First-principles data

| Compound | System | Theory | Remark | Result |
|---|---|---|---|---|
| trifluoroacetylacetone (enol) adsorbed on α-quartz SiO2(0001) with 9.7 geminal silanols per nm² | not dissociated, surface concentration 0.70E14 cm-2 | rev-vdW-DF2//r2SCAN+rVV10 | the same calculation in r2SCAN+rVV10 missed its lab check | adsorption energy (negative if bound) -0.55 eV |
| HfCl4 adsorbed on Pt(111), with a quarter layer of O in fcc hollows (2×2) | coverage 0.94 per nm², intact | rev-vdW-DF2 | not checked against measurements; a bond of the surface opens | adsorption energy (negative if bound) -1.69 eV |
| N2 on hydroxylated anatase TiO2(001) with 4.7 terminal OH per nm² | not dissociated, surface concentration 0.78E14 cm-2 | ωB97M-V//r2SCAN+rVV10 | not checked against measurements; the real surface's reconstruction is left out | adsorption energy (negative if bound) -0.18 eV |
| AlMe3 adsorbed on β-Si3N4(0001) with 6.0 Cl and 6.0 NH per nm² | not dissociated, surface concentration 0.67E14 cm-2 | ωB97M-V//r2SCAN+rVV10 | not checked against measurements; counts from the monomer, though the vapour can be largely dimers; at best metastable, as a reacted form is lower in r2SCAN+rVV10 | adsorption energy (negative if bound) -0.42 eV |
| benzene adsorbed on hydroxylated monoclinic ZrO2(-111), with 4.5 bridging OH per nm² | not dissociated, surface concentration 0.75E14 cm-2 | HSE06-D3//r2SCAN+rVV10 | not checked against measurements | adsorption energy (negative if bound) -0.92 eV |
| SnCl4 on H-precovered Ru(0001) at one monolayer, H in fcc hollows | not dissociated, surface concentration 0.99E14 cm-2 | rev-vdW-DF2 | not checked against measurements | adsorption energy (negative if bound) -0.40 eV |
| HCl on the Si-terminated TiSi2(111) slab (Strukturbericht C54, initial Cl adatom density 10.3 per nm²) | 1.36 nm² surface supercell | r2SCAN+rVV10//rev-vdW-DF2 | the same calculation in rev-vdW-DF2 missed its lab check on clean surfaces; the surface itself rearranges; the layer rearranges into a lower form than its reference; an adsorbed state may be short-lived; the layer has a lower arrangement that the search missed; may include a further rebuilding of the surface | adsorption energy (negative if bound) -0.22 eV; change in adsorption energy from the clean surface (positive if weaker) 0.01 eV |
| C2H2 adsorbed on the mixed aluminum/nickel-terminated (110) face of NiAl already carrying 12.8 aluminum adatoms per square nanometer | 0.94 nm² surface supercell | rev-vdW-DF2 | this method missed its lab check on clean surfaces | adsorption energy (negative if bound) -1.95 eV; change in adsorption energy from the clean surface (positive if weaker) 0.20 eV |
| Al(CH3)3 on the (211) surface of rhodium | - | optB88-vdW//rev-vdW-DF2 | the same calculation in rev-vdW-DF2 missed its lab check; some starts fell apart, so it may be short-lived | adsorption energy (negative if bound) -2.24 eV; formation energy (against Al(s), CH4(g) and H2(g)) -0.42 eV |
| ZnMe2 adsorbed on bare CoSi2(111), ending in a Si-Co-Si trilayer | not dissociated, surface concentration 0.91E14 cm-2 | vdW-DF2 | not checked against measurements; at best metastable, as a reacted form is lower in r2SCAN+rVV10 | adsorption energy (negative if bound) -0.34 eV |
| HfCl4 adsorption on clean P4_2/mnm GeO2(110) | not dissociated, surface concentration 0.93E14 cm-2 | RPBE-D3//r2SCAN+rVV10 | not checked against measurements; depends on the slab's thickness | adsorption energy (negative if bound) -1.54 eV |
| 3-hexyne adsorbed on hydroxylated α-Al2O3(0001), with 15.3 bridging OH per nm² | not dissociated, surface concentration 0.73E14 cm-2 | rev-vdW-DF2//r2SCAN+rVV10 | not checked against measurements | adsorption energy (negative if bound) -0.68 eV |
| ZrCp(NMe2)3 adsorbed on Si(111), with one H on each top Si atom | not dissociated, surface concentration 0.87E14 cm-2 | ωB97M-V//r2SCAN+rVV10 | not checked against measurements | adsorption energy (negative if bound) -0.70 eV |
| adsorbed TaCl5 on ε-TaN(10-11) (N termination) | - | r2SCAN+rVV10//rev-vdW-DF2 | the same calculation in rev-vdW-DF2 missed its lab check | adsorption energy (negative if bound) -4.55 eV; formation energy (against Ta(s), HCl(g) and H2(g)) -8.72 eV |
| H2S adsorbed on 4H-SiC(0001) with monolayer H termination of the top Si atoms | not dissociated, surface concentration 1.02E14 cm-2 | r2SCAN+rVV10 | not checked against measurements | adsorption energy (negative if bound) -0.11 eV |
| adsorbed Si2Cl6 on a bare monoclinic HfO2 (-111) surface | not dissociated, surface concentration 0.76E14 cm-2 | ωB97M-V//r2SCAN+rVV10 | not checked against measurements; at best metastable, as a reacted form is lower in r2SCAN+rVV10 | adsorption energy (negative if bound) -2.73 eV |
| HF on Si-terminated Mo3Si(110) | - | rev-vdW-DF2 | this method missed its lab check | adsorption energy (negative if bound) -0.25 eV |
| chlorine adatom on the (100) face of TiN with both nitrogen and titanium in the terminating layer | - | RPBE//rev-vdW-DF2 | the same calculation in rev-vdW-DF2 missed its lab check | adsorption energy (negative if bound) -3.62 eV; formation energy (against HCl(g) and H2(g)) -1.42 eV |
| H2O adsorbed on hydroxylated wurtzite ZnO(10-10), with 3.0 terminal OH, 3.0 bridging OH and 3.0 H2O per nm² | not dissociated, surface concentration 0.75E14 cm-2 | ωB97M-V//r2SCAN+rVV10 | not checked against measurements | adsorption energy (negative if bound) -0.54 eV |
| HfCl4(ads) on bare β-phase Mo2N(001) | not dissociated, surface concentration 0.69E14 cm-2 | rev-vdW-DF2 | the same calculation in r2SCAN+rVV10 missed its lab check; the surface is metastable, as it has a lower form | adsorption energy (negative if bound) -3.59 eV |
| SiMe3(NMe2) adsorbed on a free monolayer of h-BN | not dissociated, surface concentration 0.74E14 cm-2 | RPBE-D3//r2SCAN+rVV10 | not checked against measurements | adsorption energy (negative if bound) -0.50 eV |
| N2H4 on F-precovered Mo(110) (10.7 F/nm²) | 1.12 nm² surface supercell | rev-vdW-DF2 | this method missed its lab check on clean surfaces; the layer has a lower arrangement that the search missed | adsorption energy (negative if bound) -2.18 eV; change in adsorption energy from the clean surface (positive if weaker) -0.44 eV |
| Ir(CH2CHCH2)3 adsorbed on Ir(111) with a precoverage of 3.7 CH3C nm⁻² | 1.61 nm² surface supercell | RPBE//rev-vdW-DF2 | the same calculation in rev-vdW-DF2 missed its lab check on clean surfaces | adsorption energy (negative if bound) 0.98 eV |
| BuPO3H2 adsorbed on bare Cu(111) | not dissociated, surface concentration 0.67E14 cm-2 | vdW-DF2 | the same calculation in r2SCAN+rVV10 missed its lab check | adsorption energy (negative if bound) -0.82 eV |